monoclinic hafnium(IV) oxide in P2₁/c, rhenium replacing hafnium, net spin moment: 2 μB for charge +1, 3 μB for charge 0 / HISS (remark: a lower electronic state was found; such values missed their lab check) / vertical emission energy if radiative (electron capture at charge +1): 1.43 eV / vertical photoionization energy (electron release from charge 0): 4.79 eV
β-trisilicon tetranitride, antimony replacing nitrogen, 3-fold Si-coordinated N site, mean distance 1.74 Å, total magnetic moment 0 μB for q = +4 and 1 μB for q = +3 / HSE (remark: it has rearranged away from the named sites; an unsure charge correction; such energies were too low in their lab check) / vertical emission energy if radiative (electron capture at charge +4): 4.79 eV / vertical photoionization energy (hole release from charge +4): 0.98 eV
α-gallium mononitride, boron replacing gallium complexed with a gallium-site vacancy, net spin moment: 1 μB for charge -2, 0 μB for charge -3 / HSE (remark: such energies were too low in their lab check) / vertical emission energy if radiative (electron capture at charge -2): 0.19 eV / vertical photoionization energy (electron release from charge -3): 1.54 eV / vertical emission energy if radiative (hole capture at charge -3): 1.67 eV / vertical photoionization energy (hole release from charge -2): 3.03 eV
diamond cubic elemental silicon in Fd3̄m, substitutional platinum dopant, net spin moment: 0 μB for charge +2, 1 μB for charge +1 / DD-r2SCAN (remark: such values missed their lab check) / vertical emission energy if radiative (electron capture at charge +2): 0.99 eV / vertical photoionization energy (hole release from charge +2): 0.16 eV
alpha-quartz silicon(IV) oxide, gallium replacing silicon, net spin moment: 1 μB for charge 0, 0 μB for charge -1 / DD-r2SCAN (remark: such values missed their lab check) / vertical emission energy if radiative (electron capture at charge 0): 5.53 eV / vertical photoionization energy (electron release from charge -1): 9.02 eV / vertical emission energy if radiative (hole capture at charge -1): 1.56 eV / vertical photoionization energy (hole release from charge 0): 5.05 eV